Simulation summary

Q: What does PET-OMAD-S (machine-learned potential) give for ZrGaZn2 in I4/mmm?
A: The elastic stiffness constant C44 is 15.98 GPa, the Poisson's ratio from the Hill-averaged bulk and shear moduli is 0.373, the isotropic aggregate VP is 4.172 km s⁻¹, the isotropic aggregate VS is 1.877 km s⁻¹ and the Debye temperature from elastic constants is 247.5 K.